Computed values

hybrid DFT (HSE06) gives a (110)-oriented ScHfZn2 surface (P4/mmm) (slab thickness = 6.9 Å) a calculated electronic band gap of 0.00 eV.

DFT (r2SCAN) predicts that the (110) surface of Y3Ru2In (P4/mmm) (9.7 Å film) has an electron work function of 3.59 eV.

DFT (r2SCAN) gives a (11-20)-oriented NiAl5 surface (P-3m1) (slab thickness = 7.0 Å) an electron work function of 4.23 eV.

hybrid DFT (HSE06) predicts that a (110)-oriented ZrPbO4 surface (I41/a) (slab thickness = 7.4 Å) has a calculated electronic band gap of 2.42 eV.

DFT (PBEsol) gives a Cr-on-Ti substitution (site 1 of 2) in Ni3Ti-type TiPd3 (1/12 substitution) an energy of substitution of 2.44 eV.

DFT (r2SCAN) gives La2PdCu (Amm2) a lattice parameter along the a axis of 4.638 Å, a length of lattice vector b of 3.980 Å, a cell parameter along the c axis of 11.05 Å, a D_calc of 7.291 g/cm^3, a ⟨dNN⟩ of 2.957 Å and a minimum atomic pair distance r_min of 2.852 Å.

hybrid DFT (HSE06) gives a Cd-on-Mg substitution in CaMg4Sn3 (P4/mmm) (with 12.5% cadmium) a DOS near EF (about ±0.4 eV) of 0.170 states/eV per atom.

HSE12s gives a (001)-oriented ZrMoGe surface (Pnma) (slab thickness = 4.1 Å) (remark: doubtful: it includes the strain energy of another functional's geometry) a surface energy per unit area of 2.53 J/m2.

BEEF-vdW gives a (100)-oriented barium aluminum sulfide surface (I422) (slab thickness = 15.3 Å) a valence band maximum below the vacuum level of 6.47 eV.

DFT (r2SCAN) gives the (110) surface of Ba3LaAg4 (P4/mmm) (5.6 Å film) a surface energy per unit area of 0.49 J/m2.

hybrid DFT (HSE06) predicts that a (11-20)-oriented Hf2WTiC4 surface (R3m) (slab thickness = 7.9 Å) has an electron work function of 3.75 eV.

DFT (LDA) predicts that a (010) slab of Mn5Fe (thickness of about 11 Å, with substitution of the outermost Mn by Cr) (remark: doubtful) has an electron work function of 5.23 eV.